{"compound": "α-cristobalite SiO2 (101) slab, NH2 coverage 4.9 nm⁻²", "system": "etch step (*O)3Si(NH2) + HCl(g) → (*O)2SiCl(NH2) + *OH (HCl breaking the Si-O back bond), 1.63 nm² cell", "method": "transition-state theory on RPBE//r2SCAN+rVV10", "remark": "r2SCAN+rVV10 missed its lab check on barriers; a higher saddle may lie on the way; a proton is already shared or passed in the adsorbed state; the surface is metastable, as it has a lower form", "log10 of the forward rate constant (s⁻¹) at 25 °C, starting from the adsorbed reactant": -20.5, "log10 of the forward rate constant (s⁻¹) at 250 °C, starting from the adsorbed reactant": -6.3}